First-principles data

Calculations on ScB5N6 [R32, #155] (at 0.5 GPa) with LDA yield an electron effective mass of 0.66 m₀.
With LDA, we obtain for α-WO3 [P4/nmm, #129] (-3% biaxial strain parallel to (001), zero out-of-plane strain) (remark: doubtful) an electron effective mass of 0.24 m₀. In the lab, unstrained WO3 (P21/c) shows an electron mass of 0.9 m_e (298 K, approximate value).
Calculations on Sr2CdWO6 [Imm2, #44] with GGA-PBEsol (remark: doubtful) yield an electron effective mass of 2.17 m₀.
With GFN1-xTB (tight binding), we obtain for ordered Si0.5Ge0.5 [P3m1, #156] (at 1 GPa) (remark: doubtful: the gap is so narrow that the bands may be inverted) an electron effective mass of 0.24 m₀.